Relaxed structures from a DFT study of these cases:
- a 2-atom Bi cluster on bare TiC(100)
- a single Bi adatom on bare TiC(100)
- a 3-atom Bi cluster on bare TiC(100)
- a 4-atom Bi cluster on bare TiC(100)
- a 5-atom Bi cluster on bare TiC(100)
- a 6-atom Bi cluster on bare TiC(100)

They can include metastable forms and reference structures, such as a clean host or a free molecule. Learned potentials proposed many of the starting structures, and made any amorphous part.

A slab (BiC52Ti52), relaxed in r2SCAN+rVV10 with the first 52 atoms held:
105
Lattice="11.0156 0 0 0 11.0156 0 0 0 25" pbc="T T F"
C 0 0 2
Ti 2.118 0.424 2
C 4.237 0.847 2
Ti 6.355 1.271 2
C 8.474 1.695 2
Ti 10.592 2.118 2
C 1.695 2.542 2
Ti 3.813 2.966 2
C 5.932 3.389 2
Ti 8.05 3.813 2
C 10.168 4.237 2
Ti 1.271 4.66 2
C 3.389 5.084 2
Ti 5.508 5.508 2
C 7.626 5.932 2
Ti 9.745 6.355 2
C 0.847 6.779 2
Ti 2.966 7.202 2
C 5.084 7.626 2
Ti 7.202 8.05 2
C 9.321 8.474 2
Ti 0.424 8.897 2
C 2.542 9.321 2
Ti 4.66 9.745 2
C 6.779 10.168 2
Ti 8.897 10.592 2
Ti 0 0 4.16
C 2.118 0.424 4.16
Ti 4.237 0.847 4.16
C 6.355 1.271 4.16
Ti 8.474 1.695 4.16
C 10.592 2.118 4.16
Ti 1.695 2.542 4.16
C 3.813 2.966 4.16
Ti 5.932 3.389 4.16
C 8.05 3.813 4.16
Ti 10.168 4.237 4.16
C 1.271 4.66 4.16
Ti 3.389 5.084 4.16
C 5.508 5.508 4.16
Ti 7.626 5.932 4.16
C 9.745 6.355 4.16
Ti 0.847 6.779 4.16
C 2.966 7.202 4.16
Ti 5.084 7.626 4.16
C 7.202 8.05 4.16
Ti 9.321 8.474 4.16
C 0.424 8.897 4.16
Ti 2.542 9.321 4.16
C 4.66 9.745 4.16
Ti 6.779 10.168 4.16
C 8.897 10.592 4.16
C 0.006 0 6.318
Ti 2.125 0.418 6.306
C 4.242 0.836 6.336
Ti 6.357 1.283 6.289
C 8.481 1.706 6.311
Ti 10.597 2.123 6.293
C 1.696 2.539 6.317
Ti 3.81 2.962 6.292
C 5.932 3.389 6.313
Ti 8.053 3.817 6.292
C 10.167 4.24 6.317
Ti 1.266 4.656 6.293
C 3.382 5.072 6.311
Ti 5.506 5.495 6.289
C 7.621 5.943 6.336
Ti 9.738 6.361 6.306
C 0.842 6.779 6.318
Ti 2.952 7.196 6.29
C 5.082 7.624 6.312
Ti 7.19 8.06 6.303
C 9.313 8.476 6.338
Ti 0.424 8.897 6.297
C 2.55 9.318 6.338
Ti 4.673 9.735 6.303
C 6.781 10.17 6.312
Ti 8.911 10.599 6.29
Ti 0.009 0.009 8.397
Ti 4.244 0.865 8.414
Ti 8.494 1.722 8.386
Ti 1.692 2.536 8.398
Ti 5.931 3.389 8.394
Ti 10.17 4.242 8.398
Ti 3.369 5.057 8.386
Ti 7.619 5.914 8.414
Ti 0.838 6.77 8.397
Ti 5.017 7.529 8.377
Ti 9.338 8.489 8.417
Ti 2.525 9.306 8.417
Ti 6.846 10.265 8.377
C 2.12 0.424 8.503
C 6.377 1.3 8.476
C 10.599 2.125 8.497
C 3.813 2.953 8.503
C 8.05 3.826 8.503
C 1.264 4.654 8.497
C 5.486 5.479 8.476
C 9.743 6.355 8.503
C 2.942 7.171 8.478
C 0.424 8.897 8.514
C 8.921 10.624 8.478
C 7.193 8.059 8.64
C 4.67 9.735 8.64
Bi 5.931 8.897 10.57

A slab (BiC52Ti52), relaxed in r2SCAN+rVV10 with the first 52 atoms held:
105
Lattice="11.0156 0 0 0 11.0156 0 0 0 25" pbc="T T F"
C 0 0 2
Ti 2.118 0.424 2
C 4.237 0.847 2
Ti 6.355 1.271 2
C 8.474 1.695 2
Ti 10.592 2.118 2
C 1.695 2.542 2
Ti 3.813 2.966 2
C 5.932 3.389 2
Ti 8.05 3.813 2
C 10.168 4.237 2
Ti 1.271 4.66 2
C 3.389 5.084 2
Ti 5.508 5.508 2
C 7.626 5.932 2
Ti 9.745 6.355 2
C 0.847 6.779 2
Ti 2.966 7.202 2
C 5.084 7.626 2
Ti 7.202 8.05 2
C 9.321 8.474 2
Ti 0.424 8.897 2
C 2.542 9.321 2
Ti 4.66 9.745 2
C 6.779 10.168 2
Ti 8.897 10.592 2
Ti 0 0 4.16
C 2.118 0.424 4.16
Ti 4.237 0.847 4.16
C 6.355 1.271 4.16
Ti 8.474 1.695 4.16
C 10.592 2.118 4.16
Ti 1.695 2.542 4.16
C 3.813 2.966 4.16
Ti 5.932 3.389 4.16
C 8.05 3.813 4.16
Ti 10.168 4.237 4.16
C 1.271 4.66 4.16
Ti 3.389 5.084 4.16
C 5.508 5.508 4.16
Ti 7.626 5.932 4.16
C 9.745 6.355 4.16
Ti 0.847 6.779 4.16
C 2.966 7.202 4.16
Ti 5.084 7.626 4.16
C 7.202 8.05 4.16
Ti 9.321 8.474 4.16
C 0.424 8.897 4.16
Ti 2.542 9.321 4.16
C 4.66 9.745 4.16
Ti 6.779 10.168 4.16
C 8.897 10.592 4.16
C 0.001 -0.001 6.314
Ti 2.121 0.423 6.294
C 4.236 0.847 6.314
Ti 6.356 1.272 6.302
C 8.475 1.693 6.328
Ti 10.591 2.119 6.302
C 1.698 2.543 6.317
Ti 3.812 2.966 6.298
C 5.929 3.388 6.328
Ti 8.05 3.813 6.329
C 10.17 4.238 6.328
Ti 1.272 4.661 6.298
C 3.386 5.083 6.317
Ti 5.509 5.507 6.302
C 7.625 5.934 6.328
Ti 9.744 6.354 6.302
C 0.848 6.779 6.314
Ti 2.963 7.203 6.294
C 5.083 7.627 6.314
Ti 7.202 8.051 6.299
C 9.32 8.476 6.317
Ti 0.425 8.9 6.294
C 2.542 9.321 6.314
Ti 4.659 9.742 6.294
C 6.779 10.165 6.317
Ti 8.897 10.591 6.299
Ti 0.009 0 8.394
Ti 4.236 0.838 8.393
Ti 8.48 1.661 8.428
Ti 1.698 2.535 8.397
Ti 5.898 3.383 8.429
C 8.05 3.812 8.429
Ti 10.202 4.243 8.428
Ti 3.386 5.091 8.397
Ti 7.619 5.965 8.429
Ti 0.848 6.788 8.393
Ti 5.075 7.627 8.393
Ti 9.328 8.477 8.397
Ti 2.542 9.321 8.396
Ti 6.772 10.165 8.397
C 2.121 0.419 8.497
C 6.338 1.243 8.488
C 10.62 2.101 8.488
C 3.812 2.964 8.498
C 1.272 4.662 8.498
C 5.479 5.526 8.488
C 9.762 6.384 8.488
C 2.964 7.207 8.497
C 7.201 8.051 8.498
C 0.428 8.899 8.497
C 4.656 9.742 8.497
C 8.899 10.591 8.498
Bi 8.048 3.816 10.651

A slab (BiC52Ti52), relaxed in RPBE with the first 52 atoms held:
105
Lattice="11.0156 0 0 0 11.0156 0 0 0 25" pbc="T T F"
C 0 0 2
Ti 2.118 0.424 2
C 4.237 0.847 2
Ti 6.355 1.271 2
C 8.474 1.695 2
Ti 10.592 2.118 2
C 1.695 2.542 2
Ti 3.813 2.966 2
C 5.932 3.389 2
Ti 8.05 3.813 2
C 10.168 4.237 2
Ti 1.271 4.66 2
C 3.389 5.084 2
Ti 5.508 5.508 2
C 7.626 5.932 2
Ti 9.745 6.355 2
C 0.847 6.779 2
Ti 2.966 7.202 2
C 5.084 7.626 2
Ti 7.202 8.05 2
C 9.321 8.474 2
Ti 0.424 8.897 2
C 2.542 9.321 2
Ti 4.66 9.745 2
C 6.779 10.168 2
Ti 8.897 10.592 2
Ti 0 0 4.16
C 2.118 0.424 4.16
Ti 4.237 0.847 4.16
C 6.355 1.271 4.16
Ti 8.474 1.695 4.16
C 10.592 2.118 4.16
Ti 1.695 2.542 4.16
C 3.813 2.966 4.16
Ti 5.932 3.389 4.16
C 8.05 3.813 4.16
Ti 10.168 4.237 4.16
C 1.271 4.66 4.16
Ti 3.389 5.084 4.16
C 5.508 5.508 4.16
Ti 7.626 5.932 4.16
C 9.745 6.355 4.16
Ti 0.847 6.779 4.16
C 2.966 7.202 4.16
Ti 5.084 7.626 4.16
C 7.202 8.05 4.16
Ti 9.321 8.474 4.16
C 0.424 8.897 4.16
Ti 2.542 9.321 4.16
C 4.66 9.745 4.16
Ti 6.779 10.168 4.16
C 8.897 10.592 4.16
C 0.005 0 6.346
Ti 2.126 0.418 6.331
Ti 6.357 1.282 6.315
C 8.48 1.706 6.339
Ti 10.597 2.123 6.318
C 1.696 2.539 6.346
Ti 3.811 2.962 6.317
C 5.932 3.389 6.341
Ti 8.053 3.817 6.317
C 10.167 4.24 6.346
Ti 1.266 4.656 6.318
C 3.383 5.073 6.339
Ti 5.506 5.497 6.315
Ti 9.737 6.361 6.331
C 0.842 6.779 6.346
Ti 2.953 7.197 6.316
C 5.082 7.625 6.346
Ti 7.191 8.059 6.327
Ti 0.424 8.897 6.323
Ti 4.671 9.736 6.327
C 6.781 10.17 6.346
Ti 8.91 10.598 6.317
C 4.242 0.837 6.366
C 7.621 5.942 6.366
C 9.313 8.476 6.368
C 2.55 9.319 6.368
Ti 0.01 0.009 8.449
Ti 8.493 1.72 8.437
Ti 5.931 3.389 8.446
Ti 3.37 5.059 8.437
Ti 0.838 6.77 8.449
Ti 5.022 7.536 8.437
Ti 6.841 10.258 8.437
Ti 4.244 0.865 8.468
C 6.376 1.3 8.547
Ti 1.693 2.538 8.451
Ti 10.17 4.241 8.451
C 5.487 5.479 8.547
Ti 7.619 5.914 8.468
C 2.943 7.171 8.55
Ti 9.338 8.488 8.472
Ti 2.525 9.306 8.472
C 8.92 10.623 8.55
C 2.119 0.425 8.574
C 10.599 2.124 8.571
C 3.814 2.953 8.578
C 8.049 3.826 8.578
C 1.264 4.654 8.571
C 9.744 6.354 8.574
C 0.424 8.897 8.589
C 7.195 8.057 8.728
C 4.668 9.737 8.728
Bi 5.932 8.897 10.691

A slab (BiC52Ti52), relaxed in PBEsol with the first 52 atoms held:
105
Lattice="11.0156 0 0 0 11.0156 0 0 0 25" pbc="T T F"
C 0 0 2
Ti 2.118 0.424 2
C 4.237 0.847 2
Ti 6.355 1.271 2
C 8.474 1.695 2
Ti 10.592 2.118 2
C 1.695 2.542 2
Ti 3.813 2.966 2
C 5.932 3.389 2
Ti 8.05 3.813 2
C 10.168 4.237 2
Ti 1.271 4.66 2
C 3.389 5.084 2
Ti 5.508 5.508 2
C 7.626 5.932 2
Ti 9.745 6.355 2
C 0.847 6.779 2
Ti 2.966 7.202 2
C 5.084 7.626 2
Ti 7.202 8.05 2
C 9.321 8.474 2
Ti 0.424 8.897 2
C 2.542 9.321 2
Ti 4.66 9.745 2
C 6.779 10.168 2
Ti 8.897 10.592 2
Ti 0 0 4.16
C 2.118 0.424 4.16
Ti 4.237 0.847 4.16
C 6.355 1.271 4.16
Ti 8.474 1.695 4.16
C 10.592 2.118 4.16
Ti 1.695 2.542 4.16
C 3.813 2.966 4.16
Ti 5.932 3.389 4.16
C 8.05 3.813 4.16
Ti 10.168 4.237 4.16
C 1.271 4.66 4.16
Ti 3.389 5.084 4.16
C 5.508 5.508 4.16
Ti 7.626 5.932 4.16
C 9.745 6.355 4.16
Ti 0.847 6.779 4.16
C 2.966 7.202 4.16
Ti 5.084 7.626 4.16
C 7.202 8.05 4.16
Ti 9.321 8.474 4.16
C 0.424 8.897 4.16
Ti 2.542 9.321 4.16
C 4.66 9.745 4.16
Ti 6.779 10.168 4.16
C 8.897 10.592 4.16
C 0.006 0 6.293
Ti 2.126 0.418 6.282
C 4.242 0.837 6.31
Ti 6.358 1.284 6.266
C 8.481 1.706 6.286
Ti 10.597 2.123 6.271
C 1.696 2.539 6.292
Ti 3.81 2.962 6.27
C 5.932 3.389 6.289
Ti 8.053 3.817 6.27
C 10.167 4.24 6.292
Ti 1.266 4.656 6.271
C 3.382 5.072 6.286
Ti 5.505 5.494 6.266
C 7.621 5.942 6.31
Ti 9.737 6.361 6.282
C 0.841 6.779 6.293
Ti 2.951 7.195 6.267
C 5.08 7.622 6.287
Ti 7.191 8.059 6.285
C 9.314 8.476 6.311
Ti 0.424 8.897 6.275
C 2.549 9.318 6.311
Ti 4.672 9.736 6.285
C 6.782 10.172 6.287
Ti 8.912 10.599 6.267
Ti 8.494 1.721 8.342
Ti 3.369 5.058 8.342
Ti 5.017 7.529 8.331
Ti 6.846 10.265 8.332
Ti 0.011 0.009 8.353
Ti 4.245 0.864 8.369
C 6.377 1.301 8.441
Ti 1.694 2.537 8.353
Ti 5.931 3.389 8.35
Ti 10.169 4.242 8.353
C 5.486 5.478 8.441
Ti 7.618 5.915 8.369
Ti 0.837 6.77 8.353
C 2.941 7.169 8.443
Ti 9.336 8.49 8.372
Ti 2.526 9.305 8.372
C 8.922 10.625 8.443
C 2.12 0.424 8.466
C 10.6 2.125 8.46
C 3.813 2.953 8.466
C 8.05 3.826 8.466
C 1.263 4.654 8.46
C 9.743 6.355 8.466
C 0.424 8.897 8.475
C 7.192 8.059 8.597
C 4.671 9.735 8.597
Bi 5.931 8.897 10.511

A slab (Bi2C52Ti52), relaxed in r2SCAN+rVV10 with the first 52 atoms held:
106
Lattice="11.0156 0 0 0 11.0156 0 0 0 25" pbc="T T F"
C 0 0 2
Ti 2.118 0.424 2
C 4.237 0.847 2
Ti 6.355 1.271 2
C 8.474 1.695 2
Ti 10.592 2.118 2
C 1.695 2.542 2
Ti 3.813 2.966 2
C 5.932 3.389 2
Ti 8.05 3.813 2
C 10.168 4.237 2
Ti 1.271 4.66 2
C 3.389 5.084 2
Ti 5.508 5.508 2
C 7.626 5.932 2
Ti 9.745 6.355 2
C 0.847 6.779 2
Ti 2.966 7.202 2
C 5.084 7.626 2
Ti 7.202 8.05 2
C 9.321 8.474 2
Ti 0.424 8.897 2
C 2.542 9.321 2
Ti 4.66 9.745 2
C 6.779 10.168 2
Ti 8.897 10.592 2
Ti 0 0 4.16
C 2.118 0.424 4.16
Ti 4.237 0.847 4.16
C 6.355 1.271 4.16
Ti 8.474 1.695 4.16
C 10.592 2.118 4.16
Ti 1.695 2.542 4.16
C 3.813 2.966 4.16
Ti 5.932 3.389 4.16
C 8.05 3.813 4.16
Ti 10.168 4.237 4.16
C 1.271 4.66 4.16
Ti 3.389 5.084 4.16
C 5.508 5.508 4.16
Ti 7.626 5.932 4.16
C 9.745 6.355 4.16
Ti 0.847 6.779 4.16
C 2.966 7.202 4.16
Ti 5.084 7.626 4.16
C 7.202 8.05 4.16
Ti 9.321 8.474 4.16
C 0.424 8.897 4.16
Ti 2.542 9.321 4.16
C 4.66 9.745 4.16
Ti 6.779 10.168 4.16
C 8.897 10.592 4.16
C 0.001 0 6.336
Ti 2.117 0.42 6.315
C 4.236 0.846 6.329
Ti 6.359 1.274 6.291
C 8.469 1.696 6.314
Ti 10.589 2.12 6.297
C 1.692 2.543 6.331
Ti 3.818 2.971 6.296
C 5.931 3.389 6.315
Ti 8.048 3.814 6.293
C 10.166 4.239 6.316
Ti 1.271 4.66 6.29
C 3.392 5.081 6.316
Ti 5.51 5.506 6.292
C 7.627 5.932 6.315
Ti 9.74 6.35 6.296
C 0.85 6.778 6.331
Ti 2.969 7.201 6.297
C 5.088 7.625 6.314
Ti 7.198 8.047 6.291
C 9.322 8.475 6.329
Ti 0.425 8.9 6.315
C 2.541 9.321 6.336
Ti 4.664 9.743 6.296
C 6.779 10.168 6.316
Ti 8.893 10.593 6.296
Ti 10.965 0.034 8.43
Ti 4.279 0.855 8.397
Ti 8.461 1.705 8.393
Ti 1.685 2.582 8.399
Ti 5.934 3.395 8.395
Ti 10.155 4.238 8.393
Ti 3.402 5.083 8.393
Ti 7.624 5.926 8.396
Ti 0.857 6.739 8.399
Ti 5.096 7.615 8.393
Ti 9.279 8.466 8.397
Ti 2.593 9.287 8.43
Ti 6.779 10.168 8.392
C 2.123 0.431 8.482
C 6.351 1.274 8.493
C 10.563 2.138 8.494
C 3.82 2.974 8.502
C 8.043 3.817 8.498
C 1.271 4.66 8.492
C 5.515 5.504 8.498
C 9.738 6.347 8.502
C 2.995 7.183 8.494
C 7.207 8.046 8.493
C 0.419 8.89 8.482
C 4.686 9.726 8.496
C 8.872 10.611 8.496
Bi 2.109 0.406 10.739
Bi 0.433 8.915 10.739

A slab (Bi2C52Ti52), relaxed in r2SCAN+rVV10 with the first 52 atoms held:
106
Lattice="11.0156 0 0 0 11.0156 0 0 0 25" pbc="T T F"
C 0 0 2
Ti 2.118 0.424 2
C 4.237 0.847 2
Ti 6.355 1.271 2
C 8.474 1.695 2
Ti 10.592 2.118 2
C 1.695 2.542 2
Ti 3.813 2.966 2
C 5.932 3.389 2
Ti 8.05 3.813 2
C 10.168 4.237 2
Ti 1.271 4.66 2
C 3.389 5.084 2
Ti 5.508 5.508 2
C 7.626 5.932 2
Ti 9.745 6.355 2
C 0.847 6.779 2
Ti 2.966 7.202 2
C 5.084 7.626 2
Ti 7.202 8.05 2
C 9.321 8.474 2
Ti 0.424 8.897 2
C 2.542 9.321 2
Ti 4.66 9.745 2
C 6.779 10.168 2
Ti 8.897 10.592 2
Ti 0 0 4.16
C 2.118 0.424 4.16
Ti 4.237 0.847 4.16
C 6.355 1.271 4.16
Ti 8.474 1.695 4.16
C 10.592 2.118 4.16
Ti 1.695 2.542 4.16
C 3.813 2.966 4.16
Ti 5.932 3.389 4.16
C 8.05 3.813 4.16
Ti 10.168 4.237 4.16
C 1.271 4.66 4.16
Ti 3.389 5.084 4.16
C 5.508 5.508 4.16
Ti 7.626 5.932 4.16
C 9.745 6.355 4.16
Ti 0.847 6.779 4.16
C 2.966 7.202 4.16
Ti 5.084 7.626 4.16
C 7.202 8.05 4.16
Ti 9.321 8.474 4.16
C 0.424 8.897 4.16
Ti 2.542 9.321 4.16
C 4.66 9.745 4.16
Ti 6.779 10.168 4.16
C 8.897 10.592 4.16
Ti 2.117 0.42 6.296
C 4.235 0.848 6.329
Ti 6.36 1.267 6.295
C 8.471 1.692 6.316
Ti 10.59 2.115 6.296
C 1.696 2.542 6.338
Ti 3.81 2.967 6.313
C 5.932 3.392 6.33
Ti 8.05 3.813 6.289
C 10.167 4.234 6.331
Ti 1.274 4.659 6.316
C 3.389 5.083 6.337
Ti 5.509 5.511 6.296
C 7.629 5.934 6.316
Ti 9.739 6.36 6.295
C 0.849 6.778 6.33
Ti 2.967 7.207 6.295
C 5.085 7.631 6.314
Ti 7.203 8.052 6.293
C 9.321 8.472 6.315
Ti 0.421 8.901 6.291
C 2.542 9.321 6.316
Ti 4.663 9.74 6.291
C 6.779 10.169 6.315
Ti 8.896 10.59 6.293
C 11.014 11.011 6.314
Ti 4.245 0.805 8.397
Ti 8.473 1.682 8.392
Ti 1.661 2.491 8.43
Ti 5.971 3.4 8.398
Ti 10.128 4.227 8.399
Ti 3.424 5.134 8.43
Ti 7.627 5.945 8.392
Ti 0.84 6.82 8.396
Ti 5.094 7.638 8.393
Ti 9.316 8.475 8.395
Ti 2.541 9.321 8.391
Ti 6.785 10.166 8.395
Ti 11.006 11.004 8.393
C 2.099 0.396 8.495
C 6.362 1.264 8.501
C 10.571 2.088 8.493
C 3.82 2.962 8.483
C 8.048 3.812 8.491
C 1.264 4.666 8.48
C 5.527 5.537 8.494
C 9.736 6.361 8.503
C 2.984 7.228 8.496
C 7.206 8.057 8.499
C 0.42 8.892 8.493
C 4.663 9.749 8.494
C 8.894 10.584 8.498
Bi 3.792 2.974 10.74
Bi 1.279 4.644 10.739

A slab (Bi2C52Ti52), relaxed in RPBE with the first 52 atoms held:
106
Lattice="11.0156 0 0 0 11.0156 0 0 0 25" pbc="T T F"
C 0 0 2
Ti 2.118 0.424 2
C 4.237 0.847 2
Ti 6.355 1.271 2
C 8.474 1.695 2
Ti 10.592 2.118 2
C 1.695 2.542 2
Ti 3.813 2.966 2
C 5.932 3.389 2
Ti 8.05 3.813 2
C 10.168 4.237 2
Ti 1.271 4.66 2
C 3.389 5.084 2
Ti 5.508 5.508 2
C 7.626 5.932 2
Ti 9.745 6.355 2
C 0.847 6.779 2
Ti 2.966 7.202 2
C 5.084 7.626 2
Ti 7.202 8.05 2
C 9.321 8.474 2
Ti 0.424 8.897 2
C 2.542 9.321 2
Ti 4.66 9.745 2
C 6.779 10.168 2
Ti 8.897 10.592 2
Ti 0 0 4.16
C 2.118 0.424 4.16
Ti 4.237 0.847 4.16
C 6.355 1.271 4.16
Ti 8.474 1.695 4.16
C 10.592 2.118 4.16
Ti 1.695 2.542 4.16
C 3.813 2.966 4.16
Ti 5.932 3.389 4.16
C 8.05 3.813 4.16
Ti 10.168 4.237 4.16
C 1.271 4.66 4.16
Ti 3.389 5.084 4.16
C 5.508 5.508 4.16
Ti 7.626 5.932 4.16
C 9.745 6.355 4.16
Ti 0.847 6.779 4.16
C 2.966 7.202 4.16
Ti 5.084 7.626 4.16
C 7.202 8.05 4.16
Ti 9.321 8.474 4.16
C 0.424 8.897 4.16
Ti 2.542 9.321 4.16
C 4.66 9.745 4.16
Ti 6.779 10.168 4.16
C 8.897 10.592 4.16
Ti 2.117 0.42 6.343
Ti 6.359 1.273 6.316
C 8.47 1.696 6.342
Ti 10.589 2.12 6.323
Ti 3.818 2.97 6.32
C 5.931 3.389 6.343
Ti 8.048 3.815 6.317
C 10.165 4.239 6.343
Ti 1.271 4.66 6.315
C 3.392 5.082 6.343
Ti 5.509 5.506 6.317
C 7.627 5.932 6.343
Ti 9.74 6.351 6.32
Ti 2.969 7.201 6.323
C 5.088 7.625 6.342
Ti 7.198 8.048 6.316
Ti 0.425 8.901 6.343
Ti 4.663 9.743 6.322
C 6.779 10.168 6.343
Ti 8.894 10.594 6.322
C 0.001 -0.001 6.369
C 4.236 0.845 6.359
C 1.692 2.542 6.36
C 0.85 6.778 6.36
C 9.322 8.476 6.359
C 2.541 9.322 6.369
Ti 4.277 0.854 8.45
Ti 8.463 1.705 8.445
Ti 5.934 3.394 8.447
Ti 10.156 4.239 8.444
Ti 3.401 5.082 8.444
Ti 7.624 5.926 8.447
Ti 5.095 7.615 8.445
Ti 6.779 10.168 8.444
Ti 10.968 0.032 8.491
Ti 1.685 2.58 8.452
Ti 0.857 6.74 8.452
Ti 9.28 8.467 8.45
Ti 2.59 9.289 8.491
C 2.123 0.431 8.56
C 6.352 1.275 8.565
C 10.562 2.139 8.567
C 3.821 2.975 8.573
C 8.042 3.817 8.571
C 1.271 4.66 8.562
C 5.515 5.504 8.571
C 9.736 6.345 8.573
C 2.995 7.182 8.567
C 7.206 8.046 8.565
C 0.419 8.889 8.559
C 4.687 9.727 8.568
C 8.87 10.61 8.568
Bi 2.118 0.42 10.856
Bi 0.426 8.903 10.854

A slab (Bi2C52Ti52), relaxed in PBEsol with the first 52 atoms held:
106
Lattice="11.0156 0 0 0 11.0156 0 0 0 25" pbc="T T F"
C 0 0 2
Ti 2.118 0.424 2
C 4.237 0.847 2
Ti 6.355 1.271 2
C 8.474 1.695 2
Ti 10.592 2.118 2
C 1.695 2.542 2
Ti 3.813 2.966 2
C 5.932 3.389 2
Ti 8.05 3.813 2
C 10.168 4.237 2
Ti 1.271 4.66 2
C 3.389 5.084 2
Ti 5.508 5.508 2
C 7.626 5.932 2
Ti 9.745 6.355 2
C 0.847 6.779 2
Ti 2.966 7.202 2
C 5.084 7.626 2
Ti 7.202 8.05 2
C 9.321 8.474 2
Ti 0.424 8.897 2
C 2.542 9.321 2
Ti 4.66 9.745 2
C 6.779 10.168 2
Ti 8.897 10.592 2
Ti 0 0 4.16
C 2.118 0.424 4.16
Ti 4.237 0.847 4.16
C 6.355 1.271 4.16
Ti 8.474 1.695 4.16
C 10.592 2.118 4.16
Ti 1.695 2.542 4.16
C 3.813 2.966 4.16
Ti 5.932 3.389 4.16
C 8.05 3.813 4.16
Ti 10.168 4.237 4.16
C 1.271 4.66 4.16
Ti 3.389 5.084 4.16
C 5.508 5.508 4.16
Ti 7.626 5.932 4.16
C 9.745 6.355 4.16
Ti 0.847 6.779 4.16
C 2.966 7.202 4.16
Ti 5.084 7.626 4.16
C 7.202 8.05 4.16
Ti 9.321 8.474 4.16
C 0.424 8.897 4.16
Ti 2.542 9.321 4.16
C 4.66 9.745 4.16
Ti 6.779 10.168 4.16
C 8.897 10.592 4.16
C 0 0.001 6.311
Ti 2.118 0.421 6.289
C 4.237 0.845 6.304
Ti 6.36 1.274 6.269
C 8.47 1.696 6.29
Ti 10.588 2.121 6.274
C 1.692 2.543 6.305
Ti 3.818 2.971 6.273
C 5.931 3.389 6.291
Ti 8.048 3.815 6.271
C 10.166 4.239 6.291
Ti 1.271 4.66 6.268
C 3.392 5.081 6.291
Ti 5.51 5.506 6.27
C 7.627 5.932 6.291
Ti 9.74 6.35 6.273
C 0.85 6.778 6.305
Ti 2.969 7.2 6.274
C 5.088 7.624 6.29
Ti 7.198 8.047 6.269
C 9.321 8.476 6.304
Ti 0.425 8.9 6.29
C 2.542 9.32 6.311
Ti 4.665 9.742 6.274
C 6.779 10.168 6.292
Ti 8.893 10.594 6.274
Ti 10.157 4.239 8.349
Ti 3.401 5.082 8.349
Ti 6.779 10.168 8.349
Ti 10.968 0.032 8.384
C 2.123 0.431 8.431
Ti 4.277 0.853 8.353
Ti 8.463 1.705 8.35
Ti 1.685 2.58 8.355
Ti 5.934 3.394 8.351
Ti 7.624 5.927 8.351
Ti 0.857 6.741 8.355
Ti 5.095 7.616 8.35
Ti 9.281 8.467 8.353
C 0.419 8.89 8.431
Ti 2.59 9.289 8.384
C 6.351 1.275 8.456
C 10.562 2.139 8.46
C 3.821 2.975 8.467
C 8.042 3.817 8.461
C 1.271 4.66 8.454
C 5.515 5.504 8.461
C 9.737 6.346 8.467
C 2.995 7.182 8.46
C 7.206 8.046 8.456
C 4.687 9.727 8.461
C 8.871 10.61 8.461
Bi 2.107 0.404 10.674
Bi 0.434 8.915 10.675

A slab (Bi3C52Ti52), relaxed in r2SCAN+rVV10 with the first 52 atoms held:
107
Lattice="11.0156 0 0 0 11.0156 0 0 0 25" pbc="T T F"
C 0 0 2
Ti 2.118 0.424 2
C 4.237 0.847 2
Ti 6.355 1.271 2
C 8.474 1.695 2
Ti 10.592 2.118 2
C 1.695 2.542 2
Ti 3.813 2.966 2
C 5.932 3.389 2
Ti 8.05 3.813 2
C 10.168 4.237 2
Ti 1.271 4.66 2
C 3.389 5.084 2
Ti 5.508 5.508 2
C 7.626 5.932 2
Ti 9.745 6.355 2
C 0.847 6.779 2
Ti 2.966 7.202 2
C 5.084 7.626 2
Ti 7.202 8.05 2
C 9.321 8.474 2
Ti 0.424 8.897 2
C 2.542 9.321 2
Ti 4.66 9.745 2
C 6.779 10.168 2
Ti 8.897 10.592 2
Ti 0 0 4.16
C 2.118 0.424 4.16
Ti 4.237 0.847 4.16
C 6.355 1.271 4.16
Ti 8.474 1.695 4.16
C 10.592 2.118 4.16
Ti 1.695 2.542 4.16
C 3.813 2.966 4.16
Ti 5.932 3.389 4.16
C 8.05 3.813 4.16
Ti 10.168 4.237 4.16
C 1.271 4.66 4.16
Ti 3.389 5.084 4.16
C 5.508 5.508 4.16
Ti 7.626 5.932 4.16
C 9.745 6.355 4.16
Ti 0.847 6.779 4.16
C 2.966 7.202 4.16
Ti 5.084 7.626 4.16
C 7.202 8.05 4.16
Ti 9.321 8.474 4.16
C 0.424 8.897 4.16
Ti 2.542 9.321 4.16
C 4.66 9.745 4.16
Ti 6.779 10.168 4.16
C 8.897 10.592 4.16
C 11.013 0.005 6.314
Ti 2.122 0.423 6.287
C 4.237 0.846 6.316
Ti 6.354 1.267 6.289
C 8.473 1.689 6.312
Ti 10.588 2.113 6.293
C 1.694 2.546 6.332
Ti 3.818 2.959 6.293
C 5.931 3.382 6.31
Ti 8.044 3.806 6.288
C 10.171 4.238 6.338
Ti 1.269 4.662 6.305
C 3.388 5.084 6.34
Ti 5.509 5.504 6.288
C 7.628 5.928 6.322
Ti 9.744 6.358 6.319
C 0.848 6.779 6.346
Ti 2.967 7.206 6.32
C 5.085 7.627 6.324
Ti 7.208 8.055 6.294
C 9.319 8.474 6.326
Ti 0.424 8.905 6.296
C 2.542 9.325 6.327
Ti 4.663 9.746 6.295
C 6.779 10.166 6.316
Ti 8.893 10.598 6.29
Ti 11.009 0.008 8.387
Ti 4.247 0.844 8.396
Ti 8.461 1.685 8.392
Ti 1.703 2.503 8.392
Ti 5.938 3.371 8.385
Ti 10.122 4.189 8.412
Ti 3.447 5.057 8.415
Ti 7.591 5.908 8.394
Ti 0.836 6.84 8.446
Ti 5.129 7.631 8.398
Ti 9.319 8.522 8.409
Ti 2.532 9.366 8.409
Ti 6.775 10.172 8.395
C 2.117 0.431 8.494
C 6.356 1.263 8.497
C 10.579 2.108 8.502
C 3.828 2.956 8.506
C 8.036 3.78 8.48
C 1.274 4.653 8.533
C 5.536 5.485 8.476
C 9.733 6.361 8.467
C 2.976 7.213 8.468
C 7.187 8.053 8.499
C 0.413 8.938 8.474
C 4.668 9.76 8.508
C 8.892 10.592 8.496
Bi 9.629 6.381 10.727
Bi 3.065 7.28 10.728
Bi 1.265 4.72 10.806
